{"compound": "Zr2GeSiO8", "space_group": "I-4, tetragonal", "system": "neutral Ge antisite on the Zr site (Ge_Zr) (site 2 of 2), 24-atom simulation cell, with respect to the elemental phases", "method": "SevenNet-l3i5+D3(BJ) (machine-learned potential)", "formation energy [eV]": 7.95}
{"compound": "rhombohedral Ca3SiO5", "space_group": "R3m", "system": "neutral O vacancy (site 2 of 9), 27-atom cell, from the pure elements", "method": "PBEsol", "formation energy [eV]": 5.81}
{"compound": "FeCoPtNi", "space_group": "P4/mmm, tetragonal", "system": "neutral Ni antisite on the Pt site (Ni_Pt), 32-atom simulation cell, with respect to the elemental phases", "method": "PET-OMat-S (machine-learned potential)", "formation energy [eV]": 0.18}
{"compound": "PdAs2", "space_group": "Pa-3", "system": "neutral O interstitial, 24-atom cell, Pd-rich", "method": "PBE", "remark": "doubtful: it includes the strain energy of another functional's geometry", "formation energy [eV]": 1.05}
{"compound": "TiNbRu4Al2", "space_group": "R-3m, rhombohedral", "system": "neutral Ru antisite on the Ti site (Ru_Ti), 32-atom simulation cell, with respect to the elemental phases", "method": "r2SCAN", "formation energy [eV]": 2.70}
{"compound": "GaAl3P3As", "space_group": "Pmm2, orthorhombic", "system": "neutral missing P atom (v_P) (site 3 of 3), 32-atom simulation cell, with respect to the elemental phases", "method": "MACE-MPA-0 (machine-learned potential)", "formation energy [eV]": 3.17}
{"compound": "Ti2SiGe", "space_group": "Pm", "system": "neutral Si vacancy (site 4 of 4), 32-atom cell, from the pure elements", "method": "PBEsol", "formation energy [eV]": 2.30}
{"compound": "Ni", "space_group": "Fm-3m", "system": "neutral Ni interstitial, 27-atom cell, from the pure elements", "method": "SevenNet-0 (machine-learned potential)", "formation energy [eV]": 4.74}